First-principles data

Task: estimate the SevenNet-0 (machine-learned potential) result for KV2Br3Cl3 (space group Cm).
Answer: speed of sound (shear waves, polycrystal) 1.353 km/s and Debye temperature from elastic constants 145.6 K

Q: What does DFT-PBEsol give for ordered K$_{0.5}$Li$_{0.5}$CuBr$_{2}$ (space group I222)?
A: The speed of sound (shear waves, polycrystal) is 1.211 km/s and the Debye temperature from elastic constants is 134.7 K.

Q: What does DFT-PBEsol give for LiAgHgSnS3Te (space group P1)?
A: The speed of sound (shear waves, polycrystal) is 1.641 km/s and the Debye temperature from elastic constants is 187.6 K.

Task: estimate the MACE-MPA-0 (machine-learned potential) result for ordered K$_{2}$AgAuSe$_{1.5}$S$_{0.5}$ (space group Imm2).
Answer: speed of sound (shear waves, polycrystal) 1.698 km/s and Debye temperature from elastic constants 185.5 K

Q: What does DFT-PBEsol give for perovskite YGaO3 (space group Pnma)?
A: The speed of sound (shear waves, polycrystal) is 3.732 km/s and the Debye temperature from elastic constants is 559.6 K.

Task: estimate the PET-OMat-S (machine-learned potential) result for MoWFe4Pt6 (space group I4/mmm).
Answer: speed of sound (shear waves, polycrystal) 2.526 km/s and Debye temperature from elastic constants 343.9 K

Q: What does PET-MAD-S 1.6+D3(BJ) (machine-learned potential) give for ordered Cu$_{2}$Cd$_{0.5}$Hg$_{0.5}$SnTe$_{4}$ (space group Amm2)?
A: The speed of sound (shear waves, polycrystal) is 1.561 km/s and the Debye temperature from elastic constants is 168.7 K.

Q: What does MACE-MPA-0 (machine-learned potential) give for Li8Be4SnGe3 (space group P-43m)?
A: The speed of sound (shear waves, polycrystal) is 3.701 km/s and the Debye temperature from elastic constants is 520.9 K.

Q: What does PET-OMat-S (machine-learned potential) give for Mn$_{2}$Pd$_{3}$Ag$_{5}$Au (space group Cm)?
A: The speed of sound (shear waves, polycrystal) is 1.899 km/s and the Debye temperature from elastic constants is 249.3 K.

Q: What does DFT (r2SCAN) give for ZrV3Mo2Ge4 (space group Amm2)?
A: The speed of sound (shear waves, polycrystal) is 3.391 km/s and the Debye temperature from elastic constants is 453.3 K.

Task: estimate the DFT (r2SCAN) result for LaPtAu$_{3}$ (space group Imm2).
Answer: speed of sound (shear waves, polycrystal) 0.986 km/s and Debye temperature from elastic constants 120.9 K

Q: What does DFT-PBEsol give for In$_{3}$P$_{2}$As (space group Cc)?
A: The speed of sound (shear waves, polycrystal) is 2.447 km/s and the Debye temperature from elastic constants is 273.7 K.

Task: estimate the PET-OMat-S+D3(BJ) (machine-learned potential) result for Cs2NaLiTeSe (space group I212121).
Answer: speed of sound (shear waves, polycrystal) 1.472 km/s and Debye temperature from elastic constants 151.3 K

Q: What does DFT-PBEsol give for AgAu$_{3}$Sn (space group Cm)?
A: The speed of sound (shear waves, polycrystal) is 1.181 km/s and the Debye temperature from elastic constants is 152.3 K.

Task: estimate the SevenNet-0 (machine-learned potential) result for Pd$_{2}$Co$_{2}$Ni$_{2}$Si$_{2}$Ge (space group Pm).
Answer: speed of sound (shear waves, polycrystal) 2.340 km/s and Debye temperature from elastic constants 339.1 K

Task: estimate the PET-OMAD-S (machine-learned potential) result for MgBeHg6S8 (space group F-43m).
Answer: speed of sound (shear waves, polycrystal) 1.627 km/s and Debye temperature from elastic constants 191.3 K